- palladium diselenide [P-3m1], on the lattice of PdTe2: r²SCAN+rVV10 avg. NN distance rNN 2.611 Å, ⟨dNN⟩ (Se site, 3-fold coordination) 2.611 Å
- HfTi2O6 [C2]: HSE06 (remark: doubtful: it includes the strain energy of another functional's geometry) ΔH_mix relative to HfO2 (C2/m) and TiO2 (C2/m) 18.84 meV/atom
- PbSn3Ca2Te6 [C2]: HSE06 (remark: doubtful) directional harmonic mean hole mass ⟨1/mh*⟩⁻¹ 0.128 m0
- ZnCoMn2 [P4mm]: mBEEF electronic DOS in a window of about ±0.2 eV centered on the Fermi energy 0.787 states/eV per atom, mean Fermi speed 2.594 10⁵ m/s, near-EF spin polarization -53.66 %, maximum atom-resolved spin moment 3.950 Bohr magnetons
- LaSnSbO6 [P312]: r2SCAN (remark: doubtful) directional harmonic mean hole mass ⟨1/mh*⟩⁻¹ 2.991 m0
- AlAgMgTe3 [Cm]: HSE03 incompressibility 41 GPa
- WSrBa2O6 [Fm-3m]: HSEsol softest optical mode frequency at q = 0 (negative if unstable) -146.9 cm^-1
- W2VTa3C3 [P3m1]: r²SCAN+rVV10 electronic DOS in a window of about ±0.2 eV centered on the Fermi energy 0.375 states/eV per atom
- Co2Sn3Pb [Fmm2], at 8 GPa: HSE06 (remark: without LO-TO splitting) top zone-centre optical mode 252 cm^-1
- SnBa4P [P4/mmm], on the lattice of Sr4SnP: HSE06 electronic DOS in a window of about ±0.2 eV centered on the Fermi energy 0.541 states/eV per atom
- Zn3Mg2S4Se [Imm2]: PBEsol softest optical mode frequency at q = 0 (negative if unstable) 47.48 cm^-1, average high-frequency dielectric constant 5.435, orientationally averaged refractive index in the long-wavelength limit 2.331
- Sc4PAsBi2 [P2/m]: MACE-MPA-0 (machine-learned potential) formation enthalpy -1.04 eV per atom